First-principles data

According to optB88-vdW, Al2 Ir1 Rh3 W2 (Fmm2, orthorhombic) has a density of states within about 0.4 eV of the Fermi level of 0.357 states/eV per atom. According to DFT (r2SCAN), Co1 Ir7 Ru4 (C2, monoclinic) has a density of states within about 0.4 eV of the Fermi level of 0.942 states/eV per atom. At the DFT (r2SCAN) level, Co1 Si1 Zr1 (Pnma, orthorhombic) ((100) in-plane biaxial strain of -3%) shows a density of states within about 0.4 eV of the Fermi level of 0.627 states/eV per atom, an energy relative to the unstrained cell of 30.95 meV/atom and a mean in-plane stress, positive in tension of -11.47 GPa. At the SG4 level, ordered Pt3Al0.5In0.5 (P4/mmm, tetragonal) (P4/mmm ordering, 33% unlike pairs) shows a density of states within about 0.4 eV of the Fermi level of 0.617 states/eV per atom and an energy relative to the Fm-3m order of -22.34 meV/atom. According to WC, Au3 Cr1 (I4/mmm, tetragonal) has a density of states within about 0.4 eV of the Fermi level of 0.330 states/eV per atom and a largest spin moment on one atom of 3.549 μB. According to DFT (PBEsol), Al6 Cu1 Ru2 (C2/m, monoclinic) (Immm-type ordering) has a density of states within about 0.4 eV of the Fermi level of 0.483 states/eV per atom. At the MS-B86bl level, C3H6N10Te3 (P1, triclinic) (P = 2 GPa) shows a density of states within about 0.4 eV of the Fermi level of 0.131 states/eV per atom. At the DFT (r2SCAN) level, Cr3Hf2Ta3C8 (P2/m) (+4.5% uniaxial strain along [001], other dimensions held) shows a density of states within about 0.4 eV of the Fermi level of 0.318 states/eV per atom, a spin polarisation near the Fermi level of 40.90 % and a largest spin moment on one atom of 2.508 μB. According to r2SCAN+SOC, LaGa3 (I4/mmm) has a density of states within about 0.4 eV of the Fermi level of 0.537 states/eV per atom. At the hybrid DFT (HSE06) level, Cr1 O2 S3 Sb2 (I4/mmm, tetragonal) (AFM, alternating (001) planes) shows a density of states within about 0.4 eV of the Fermi level of 0.254 states/eV per atom and a largest spin moment on one atom of 2.888 μB. At the DFT (PBEsol) level, In2SnGeTe4 (P-1) (P-1 order) shows a density of states within about 0.4 eV of the Fermi level of 0.411 states/eV per atom and an energy relative to the P2/m order of -1.404 meV/atom. According to hybrid DFT (HSE06), Fe17 La2 (R-3m, rhombohedral) has a density of states within about 0.4 eV of the Fermi level of 0.430 states/eV per atom, a spin polarisation near the Fermi level of -41.75 % and a largest spin moment on one atom of 3.018 μB. According to DFT (PBEsol), Co1 Hf4 Se8 (C2/m, monoclinic) has a density of states within about 0.4 eV of the Fermi level of 0.328 states/eV per atom, a spin polarisation near the Fermi level of -25.37 % and a largest spin moment on one atom of 1.445 μB. At the DFT (r2SCAN) level, Co2 Mn3 Ni2 Pt1 (Fmm2, orthorhombic) ((001) in-plane biaxial strain of +2.4%) (remark: doubtful: it relaxed to a cell whose proportions differ from the given one's by over 8%) shows a density of states within about 0.4 eV of the Fermi level of 0.636 states/eV per atom, a largest spin moment on one atom of 3.861 μB, an energy relative to the unstrained cell of 9.534 meV/atom and a mean in-plane stress, positive in tension of 4.717 GPa. According to OFR2, TiMo3Se5Te3 (Cm) (+0.75% biaxial strain in the (100) plane) has a density of states within about 0.4 eV of the Fermi level of 0.396 states/eV per atom. According to hybrid DFT (HSE06), Ge1 P2 (Pa-3, cubic) has a density of states within about 0.4 eV of the Fermi level of 0.178 states/eV per atom. According to DFT (LDA), GeSi4C7 (Amm2) has a density of states within about 0.4 eV of the Fermi level of 0.210 states/eV per atom. According to hybrid DFT (HSE06), ordered Ba0.5Ca1.5Rh3Cu (R3m, rhombohedral) (-1.2% uniaxial deformation along [0001]) has a density of states within about 0.4 eV of the Fermi level of 0.615 states/eV per atom, an energy relative to the unstrained cell of 1.029 meV/atom and a uniaxial stress, positive in tension of -1.579 GPa. According to DFT (r2SCAN), Zr2FeIn3 (P63/mmc) (remark: not the ground state) has a density of states within about 0.4 eV of the Fermi level of 0.582 states/eV per atom and a spin polarisation near the Fermi level of -37.49 %. According to WC, La2Ag3Al (Fmmm) (+6.75% shear strain between [001] and [010]) has a density of states within about 0.4 eV of the Fermi level of 0.814 states/eV per atom. At the DFT (r2SCAN) level, Mo1 Si1 Zr1 (Pnma, orthorhombic) ((001) in-plane biaxial strain of +1.5%) shows a density of states within about 0.4 eV of the Fermi level of 0.437 states/eV per atom, an energy relative to the unstrained cell of 8.214 meV/atom and a mean in-plane stress, positive in tension of 5.279 GPa. According to PBEsol+SOC, Ca3 Fe2 O9 Ru1 (P4/mmm, tetragonal) has a density of states within about 0.4 eV of the Fermi level of 0.397 states/eV per atom, a largest spin moment on one atom of 2.771 μB and a largest orbital moment on one atom, in size of 0.026 μB. At the LAK level, ordered SnTaS0.5Se3.5 (P3m1, trigonal) ((0001) in-plane biaxial strain of +1.6%) shows a density of states within about 0.4 eV of the Fermi level of 0.349 states/eV per atom. According to hybrid DFT (HSE06), Cr1 In1 Te4 (P2/m, monoclinic) (-3% uniaxial deformation along [010]) (remark: doubtful: it relaxed to a cell whose proportions differ from the given one's by over 8%) has a density of states within about 0.4 eV of the Fermi level of 0.155 states/eV per atom, a largest spin moment on one atom of 3.340 μB, an energy relative to the unstrained cell of 7.002 meV/atom and a uniaxial stress, positive in tension of -2.299 GPa.